gaseous SiEt4, name: tetraethylsilane by B2GP-PLYP-D3(BJ)//ωB97X-D3(BJ) (remark: not checked against measurements) -> IP_vert 9.55 eV, adiabatic ionisation potential (AIP) 8.62 eV
Si(100)-(2×1), with one H on each dimer atom, band of the rock of CH3 bonded to N (mixed with the rock of CH3 bonded to C; the higher in wavenumber of 2 such; one mode per cell) at the reacting site after the step Si-H* + Hf(NEtMe)4 → Si-NEtMe* + HfH(NEtMe)3, 1.2 nm² cell by PBEsol (remark: not checked against measurements; the product may have lower forms; rough, from few k-points) -> in-plane IR intensity per cell (x + y) 23 km/mol
5-atom Cu cluster on bare hexagonal La2O3(0001), lowest-energy structure found, unreacted with the surface by PBEsol (remark: the same calculation in r2SCAN+rVV10 missed its lab check) -> E_b/n relative to isolated adatoms (positive = attractive) 1.41 eV, adatom detachment energy (one atom, final state an isolated adatom) 1.71 eV, ΔE per atom relative to bulk metal 1.41 eV, E_b = (E_slab + n E_atom − E_cluster/slab)/n 2.66 eV, fragmentation energy into adsorbed clusters of 3 and 2 atoms 1.79 eV
α-quartz silicon(IV) oxide (P3221), As-F pair (As_Si–F_i), charge -1, spin 1/2, about C1 symmetry, nucleus: F with 1 As at 1.84 Å, part of the defect, 1.84 Å from the atom with the most spin by HSE06 (remark: this charge is never the stable one; in a test radical the isotropic part was over 25% off the all-electron value) -> smallest-magnitude principal value of the ¹⁹F hyperfine tensor 129 MHz, principal fluorine-19 hyperfine coupling of intermediate magnitude 132 MHz, principal value of A(¹⁹F) with the largest magnitude 620 MHz, A_FC^core(¹⁹F) -107 MHz
bare RuAl(110), C atom (bonded to H and 2 C) of intact adsorbed aniline, coverage 1.00 per nm² by r2SCAN on r2SCAN+rVV10 geometries -> ground-state Bader charge of C -0.17 e, Bader charge on core-ionised C, counting the hole's positive charge -1.32 e, increase in the adsorbate's Bader electron population with the core hole (an overestimate of the charge transfer) 0.74
bare W(110), reaction Mo(CO)6 → Mo(CO)5* + CO* at a full inhibitor layer of trichloro(propyl)silane (bound by Si(nPr)Cl3 → SiC3H7* + 3 Cl*; 1.3 per nm²), 1.48 nm² cell by optB88-vdW//r2SCAN+rVV10 (remark: not checked against measurements; an unconfirmed saddle; the inhibitors move aside, over an unknown barrier) -> E_TS relative to the separated reactants -2.36 eV, E_TS − E_IS, with the adsorbed state as initial state (IS) 0.30 eV, inhibitor-induced shift in transition-state energy (inhibited minus uninhibited surface, each at its best site) 2.14 eV
H2O2 adsorbed on the (0001) face of β-Si3N4 carrying 6.0 × 10¹⁴ cm⁻² OH and 6.0 × 10¹⁴ cm⁻² NH, not dissociated, surface concentration 0.67E14 cm-2 by r2SCAN+rVV10 (remark: the surface is metastable, as it has a lower form) -> minimum H···O distance of the O–H···O hydrogen bonds donated by the adsorbate 1.78 Å, largest change in O-H bond length on adsorption 0.018 Å, largest adsorption-induced change in O-O bond length 0.002 Å
model 3 of the SiO2/Si(001) interface, Si atom (bonded to 1 O at 1.61 Å, 1 S at 2.12 Å and 2 Si at 2.29 to 2.30 Å; bonded to the added S; 2.7 Å into the Si from the interface) at a regular Si-Si bond with added S (charge 0; 1.5 Å into the Si from the interface) in a stack by HSE06 ΔSCF (remark: atoms' shifts narrowly missed their lab check; one small model of the interface; the frozen core made Si's shifts 12% too large in test molecules) -> Si 2p BE shift (zero at the mean line inside defect-free Si) 1.11 eV
the gas-phase insertion MoF5 + SiCl2 → Mo(SiCl2F)F4 by ωB97X-D3(BJ) -> R_Mo–F (reacting bond in reactant 1) 1.81 Å, Mayer bond order of the first reactant's reacting molybdenum–fluorine bond 0.96, q_Hirshfeld(Mo) in the first reactant 1.08 e
gas-phase reaction MoF5(SMe) → MoF5 + SMe by a collision-limit estimate on ωB97M(2)//PBE0-D3(BJ) (remark: not checked against measurements) -> log10(k∞,max/s⁻¹) at 200 °C 4.1, log10(k∞,max/s⁻¹) at 300 °C 6.7, log10(k∞,max/s⁻¹) at 400 °C 8.5
amorphous Al2O3 with 7.2 OH groups/nm², Cl atom (bonded to Si) of intact adsorbed Si(nPr)Cl3, adsorption density 0.90 nm⁻² by HSE06 ΔSCF on r2SCAN+rVV10 geometries (remark: not checked against measurements; one small patch, and a learned potential made the glass; the surface is metastable, as it has a lower form; at best metastable, as a reacted form is lower; a bond of the surface opens) -> core-level Cl 2p3/2 binding-energy shift (relative to Cl bonded to Si in gaseous Si(nPr)Cl3) -1.25 eV
V at an Ti site in a-TiN, average over sites by r²SCAN (remark: a learned potential made the glass) -> V Bader charge 1.40 e, Bader volume of V 10.2 Å^3, V magnetic moment 0.8 μ_B, NN distance around V 1.95 Å
ligand-exchange pathway from TiF4 + SiH2Cl2 to TiHF3 + SiHCl2F in the gas phase by transition-state theory with Eckart tunneling on PW6B95-D3(BJ)//ωB97X-D3(BJ) (remark: not checked against measurements) -> log10 k_HPL at 100 °C (k in cm³/molecule/s) -26.5, log10 k_HPL at 200 °C (k in cm³/molecule/s) -24.0, log10 k_HPL at 300 °C (k in cm³/molecule/s) -22.3, log10 k_HPL at 400 °C (k in cm³/molecule/s) -21.1
SiI2CH3* dissociation to CH3* and SiI2* on the Si termination of ZrSi2(021) (c < a < b setting) by harmonic transition-state theory on optB88-vdW//rev-vdW-DF2 (remark: the same calculation in rev-vdW-DF2 missed its lab check on barriers; only an estimate, as no saddle converged) -> 200 °C forward rate constant, log10(k/s⁻¹) -3.4, 300 °C forward rate constant, log10(k/s⁻¹) -0.6, 400 °C forward rate constant, log10(k/s⁻¹) 1.4, log10 of the backward rate constant in site⁻¹ s⁻¹ at 300 °C and unit coverages -2.7
a-InGaZnO4 at a low density of 5.24 g/cm³, O atom (bonded to 1 Ga and 2 Zn; 3.27 Å from the defect) at interstitial H (charge -1; as H on metal; nearest metals Ga at 1.5 Å, Ga at 2.8 Å, Zn at 3.0 Å, Ga at 3.1 Å and Zn at 3.7 Å) by r²SCAN (remark: not checked against measurements; a learned potential made the glass; usually not the lowest form at this charge; without the cell's charged background, about 0.2 eV higher per unit of positive charge; with the core hole its sign may differ) -> initial-state O 1s core-level binding energy shift relative to the O average in the defect-free film -0.54 eV, change in the atom's initial-state O 1s binding energy on introducing the defect -0.21 eV
L12 scandium trialuminide (Pm-3m) by PBEsol (remark: not checked against measurements) -> total Fermi surface area, summed over both spins 23.4 Å⁻², mean Fermi velocity v_F 8.87 ×10⁵ m/s, g(E_F), electronic density of states per atom at the Fermi level 0.310 states/(eV atom)